Within r2SCAN+rVV10, the reaction GeCl3* + H* → GeCl2* + HCl(g) (elimination from an adsorbed fragment; the group's Cl leaves with the other site's H) at two bonded surface atoms (Si-GeCl3 and Si-H) on Si(110) (rest of the surface covered with H) (cell area 1.25 nm²) (remark: not checked against measurements; the saddle may be that of another motion) is found to have an activation energy of 2.48 eV and a reverse barrier from the adsorbed products of 0.45 eV.
Within DFT-HSE06, Ge on Al's site next to a vacancy of Al in α-Al2O3 (R-3c) (charge -1, spin 1/2, about C1 symmetry, nucleus: Ge with 6 O at 1.84 to 1.95 Å, part of the defect, 7.94 Å from the atom with the most spin) (remark: the isotropic part lacks core polarization) is found to have a ⁷³Ge hyperfine principal value A1 (ordered by increasing magnitude) of 0.10 MHz, a ⁷³Ge principal hyperfine coupling constant of intermediate magnitude of 0.15 MHz and a ⁷³Ge A-tensor eigenvalue of largest magnitude of 0.15 MHz.
Within DD-PBE0, a substitutional chlorine impurity (Cl_O) in amorphous InGaZnO4 (oxygen site, original nearest neighbors: Zn 1.91 Å, In 2.16 Å, In 2.16 Å, In 2.29 Å) (remark: a learned potential made the glass; not checked against measurements; one site in one model; one of its charges may have a lower form) is found to have a (-/+) defect level below the bottom of the conduction band of -0.64 eV.
As on Ge's site next to interstitial O in diamond-cubic Ge (Fd-3m) (at the measured lattice, charge +1, C1 symmetry, atom: the defect's O, with 2 Ge as neighbours) was studied in DFT-r2SCAN, where its ∠(Ge–O–Ge) equals 135 °.
Within LAK on r2SCAN geometries, an O atom (bonded to 4 In; 2.94 Å from the defect) at an O vacancy (charge +2; the missing O was bonded to 4 In; nearest metals In at 2.5 Å, In at 2.6 Å, In at 2.7 Å, In at 2.8 Å and Ga at 2.9 Å) in amorphous In-Ga oxide (In:Ga = 3:1) (remark: such values missed their lab check; a learned potential made the glass) is found to have a ¹⁷O quadrupole coupling constant (C_Q) of 2.40 MHz.
Within rev-vdW-DF2//r2SCAN+rVV10, the etch reaction SnF4(s) + 2 CF3COOH(g) → SnF2(CF3COO)2(g) + 2 HF(g) of bulk crystalline SnF4 (I4/mmm) (remark: only r2SCAN+rVV10 has a lab check's verdict) is found to have an energy change of the overall reaction per etched atom of 1.24 eV.
Within r2SCAN+rVV10//rev-vdW-DF2, the reaction CoH(PF3)4* → CoH(PF3)3* + PF3* on Co/Si-terminated CoSi(100) precovered with 10.2 H per nm² (supercell area of 1.56 nm²) (remark: the same calculation in rev-vdW-DF2 missed its lab check on clean surfaces' barriers; only an estimate, as no saddle converged; the slab's lower magnetic state isn't used) is found to have a barrier height from the adsorbed reactant to the transition state of 2.11 eV and an Ea,app (from the gas-phase reactant) of 1.46 eV.
Within HSE06 on r2SCAN geometries, an O atom (bonded to 4 In at 2.13 to 2.38 Å) in amorphous oxide of In and Ga in the atomic ratio 1:2 (pristine structure from quench run 4) (remark: such values missed their lab check; a learned potential made the glass) is found to have a ¹⁷O quadrupole coupling constant (C_Q) of 3.11 MHz.
A defect pair of interstitial oxygen and interstitial oxygen (O_i–O_i) in o-HfO2 (Pca21, orthorhombic) (charge -4, at a 3-fold site of O, C1 symmetry, local vibrational mode: the only one found about its light atoms) was studied in DFT-r2SCAN (remark: may lie within the host's longitudinal optical band), where its mode kinetic energy fraction on O at 2.31 Å from the defect's O equals 0.03.
An O atom (bonded to 4 Zn; 2.70 Å from the defect) at an O vacancy holding one H (charge -1; as H on metal; the missing O was bonded to 1 Ga and 3 Zn; nearest metals Ga at 1.8 Å, Zn at 2.1 Å, Zn at 2.2 Å, Zn at 2.8 Å and Zn at 3.2 Å) in amorphous oxide of Ga and Zn in the atomic ratio 1:2 was studied in HSE06 on r2SCAN geometries (remark: such values missed their lab check; a learned potential made the glass; metals trap two of the electrons, and in HSE06 such forms are almost never as stable as charge +1), where its ¹⁷O quadrupole coupling constant (C_Q) equals -2.71 MHz.
(111) cleavage through a layer of interstitial H in Rh (Fm-3m, cubic) (H areal density 8.0 nm⁻², i.e. 1 per 2 in-plane primitive cells, uncharged cell, interlayer spacing 2.19 Å at the cut) was studied in RPBE on rescaled r2SCAN geometries (remark: not checked against measurements), where its change in the work of rigid separation from the pure host value, per hydrogen atom equals -0.60 eV, its σ_max of the rigid traction–separation curve (estimated at the r²SCAN peak position) equals 25.7 GPa and its peak traction change Δσ_max/σ_max,0 relative to the pure crystal (estimated at the r²SCAN peak opening) equals -13.6 %.
Interstitial H (charge -1; 0.6 Å into the amorphous SiO2 from the SiO2/HfO2 interface nearest the channel's lower face; nearest its centre are H at 0.0 Å, Hf at 2.0 Å and O at 2.2 Å) in a stack of HfO2/SiO2 (IL)/Si(110) was studied in PBEsol on HSE06 geometries (remark: atoms' shifts narrowly missed their lab check; one small model of the interface), where its defect-induced Hf 4f BE shift in the initial-state approximation (one atom, 2.0 Å from the defect center) equals -0.43 eV, its defect-induced O 1s BE shift in the initial-state approximation (one atom, 2.2 Å from the defect center) equals -0.07 eV, its defect-induced Hf 4f BE shift in the initial-state approximation (one atom, 2.3 Å from the defect center) equals -0.22 eV, its defect-induced O 1s BE shift in the initial-state approximation (one atom, 2.3 Å from the defect center) equals -0.75 eV, its defect-induced O 1s BE shift in the initial-state approximation (one atom, 2.7 Å from the defect center) equals -0.34 eV and its defect-induced Si 2p BE shift in the initial-state approximation (one atom, 2.8 Å from the defect center) equals -0.43 eV.